Calculations on breithauptite (NiSb) (P63/mmc) (+2% uniaxial strain along [0001]) with r2SCAN yield a lowest optical phonon at the zone centre (negative if imaginary) of 132.6 cm⁻¹.
With PBE, we obtain for Mg₄S₂SeTe (P3m1) a lowest optical phonon at the zone centre (negative if imaginary) of 37.00 cm⁻¹, a mean electronic relative permittivity of 4.664 and a long-wavelength refractive index (mean over directions) of 2.160.
Calculations on MoSSe (P6₃mc) (+2.4% biaxial strain in the (0001) plane) with PBE+D3(BJ) yield a lowest optical phonon at the zone centre (negative if imaginary) of 31.40 cm⁻¹.
Calculations on rhombohedral antimony (-0.75% uniaxial strain along [1-100]) with SevenNet-l3i5 (machine-learned potential) yield a lowest optical phonon at the zone centre (negative if imaginary) of 94.84 cm⁻¹.
With SevenNet-0 (machine-learned potential), we obtain for Ta₂LiKO₆ (Amm2) a lowest optical phonon at the zone centre (negative if imaginary) of -181.4 cm⁻¹.
With MACE-MPA-0 (machine-learned potential), we obtain for In₇P₅As₂ (R3m) a lowest optical phonon at the zone centre (negative if imaginary) of 27.31 cm⁻¹.
Calculations on Sn2GeSi5 (Cm) with PBE yield a lowest optical phonon at the zone centre (negative if imaginary) of 36.88 cm⁻¹.
Calculations on GaIn₃Te₂Se₂ (F222) with PET-OMat-S (machine-learned potential) yield a lowest optical phonon at the zone centre (negative if imaginary) of -49.69 cm⁻¹.
With PBE, we obtain for PbSnSi₆ (R3m) a lowest optical phonon at the zone centre (negative if imaginary) of 48.40 cm⁻¹.
Calculations on tin dioxide (P4₂/nmc) with PET-MAD-S 1.6+D3(BJ) (machine-learned potential) yield a lowest optical phonon at the zone centre (negative if imaginary) of -69.95 cm⁻¹.
With SevenNet-0 (machine-learned potential), we obtain for RbZn2BO3Br2 (R32) a lowest optical phonon at the zone centre (negative if imaginary) of 31.88 cm⁻¹.
Calculations on CdI2-type magnesium iodide (P3̄m1) (+1.12% shear strain between [1-100] and [11-20]) with PBE+D3(BJ) yield a lowest optical phonon at the zone centre (negative if imaginary) of 66.23 cm⁻¹, a mean electronic relative permittivity of 4.366 and a long-wavelength refractive index (mean over directions) of 2.089.
Calculations on an ultrathin sheet of GeSnS₂Se₂ with PBE yield a lowest optical phonon at the zone centre (negative if imaginary) of 75.71 cm⁻¹.
Calculations on RuLaSi (P4/nmm) (-4.5% biaxial strain in the (001) plane) with r2SCAN yield a lowest optical phonon at the zone centre (negative if imaginary) of 96.48 cm⁻¹.
Calculations on CuPt-ordered GaAlAs2 (R3m) (at 2 GPa) with LDA yield a lowest optical phonon at the zone centre (negative if imaginary) of 61.01 cm⁻¹.
Calculations on TaSiC2 (P3m1) with PET-MAD-S 1.6 (machine-learned potential) yield a lowest optical phonon at the zone centre (negative if imaginary) of 84.19 cm⁻¹.
Calculations on full-Heusler Fe₂MnSi with MACE-MPA-0 (machine-learned potential) yield a lowest optical phonon at the zone centre (negative if imaginary) of 198.4 cm⁻¹.
With SevenNet-0 (machine-learned potential), we obtain for SnTiHf₂O₈ (P2) a lowest optical phonon at the zone centre (negative if imaginary) of 106.3 cm⁻¹.
Calculations on BiZnK₄As (R3m) (+0.5% biaxial strain in the (10-10) plane) with PET-OMAD-S (machine-learned potential) yield a lowest optical phonon at the zone centre (negative if imaginary) of 22.23 cm⁻¹.
Calculations on AlTa (Cmmm) with PBEsol yield a lowest optical phonon at the zone centre (negative if imaginary) of 169.2 cm⁻¹.
Calculations on α-PbO2 (Pbcn) with PBEsol yield a lowest optical phonon at the zone centre (negative if imaginary) of 77.25 cm⁻¹.
Calculations on Cd₂SbVAs₄ (Pmm2) with r2SCAN yield a lowest optical phonon at the zone centre (negative if imaginary) of 41.25 cm⁻¹.
With r2SCAN, we obtain for rhodium aluminide (P6̄m2) a lowest optical phonon at the zone centre (negative if imaginary) of 225.7 cm⁻¹.
Calculations on WTiO4 (Cmmm) with PBE yield a lowest optical phonon at the zone centre (negative if imaginary) of 141.7 cm⁻¹.
Calculations on Al₃In₂SbAs₄ (Cm) with MACE-MPA-0 (machine-learned potential) yield a lowest optical phonon at the zone centre (negative if imaginary) of 40.66 cm⁻¹.
Calculations on W₂SSe₃ (P3m1) (-1.5% uniaxial strain along [1-100], other dimensions held) with PBE+D3(BJ) yield a lowest optical phonon at the zone centre (negative if imaginary) of 28.37 cm⁻¹, a mean electronic relative permittivity of 12.86 and a long-wavelength refractive index (mean over directions) of 3.586.
With PET-OMAD-S (machine-learned potential), we obtain for ZnCdMgO₃ (P3m1) a lowest optical phonon at the zone centre (negative if imaginary) of 58.60 cm⁻¹.
When unstrained PbCl2 (Pnma) is measured, the electronic permittivity is 4.5 (square of refractive index) and the refractive index is 2.217 (293 K). Calculations on cotunnite (lead chloride) (-1.6% uniaxial strain along [100]) with PBEsol yield a lowest optical phonon at the zone centre (negative if imaginary) of 23.94 cm⁻¹, a mean electronic relative permittivity of 5.231 and a long-wavelength refractive index (mean over directions) of 2.287.
Calculations on L10 GaMn (at 6 GPa) with r2SCAN yield a lowest optical phonon at the zone centre (negative if imaginary) of 203.6 cm⁻¹.
With SevenNet-0 (machine-learned potential), we obtain for Al₃Ti₃C₅ (P6₃/mmc) a lowest optical phonon at the zone centre (negative if imaginary) of 56.50 cm⁻¹.
Calculations on AlScCO (P6₃mc) with PBEsol yield a lowest optical phonon at the zone centre (negative if imaginary) of 121.6 cm⁻¹.
With MACE-MPA-0 (machine-learned potential), we obtain for ZrHfGe₂O₈ (Pmmm) a lowest optical phonon at the zone centre (negative if imaginary) of 51.65 cm⁻¹.